[r2SCAN+rVV10] NH2/NH3-terminated GaN(0001) (3:1, one ligand on every top Ga) after HCl adsorption at 7.6 nm⁻², lateral cell area of 1.05 nm² (remark: a rebuilt layer, which a real surface needn't reach; the polar slab has an unscreened field): mean Bader charge (added H bonded to 1 N) = 0.43 e, mean H-N bond length (added H bonded to 1 N) = 1.027 Å
[r2SCAN+rVV10] TiO2-terminated tetragonal SrTiO3(001), initially clean, with 7.4 HCl nm⁻² adsorbed, lateral cell area of 1.21 nm² (remark: a rebuilt layer, which a real surface needn't reach): mean Bader charge (added Cl bonded to 1 Sr and 1 Ti) = -0.70 e, mean Cl-Sr bond length (added Cl bonded to 1 Sr and 1 Ti) = 2.864 Å, mean Cl-Ti bond length (added Cl bonded to 1 Sr and 1 Ti) = 2.449 Å
[r2SCAN+rVV10] initially bare Mo(211), after adsorbing 6.2 S per nm², 0.97 nm² cell (remark: r2SCAN+rVV10's magnetism here may be an artefact): mean Bader charge (added S bonded to 4 Mo) = -0.92 e, mean S-Mo bond length (added S bonded to 4 Mo) = 2.485 Å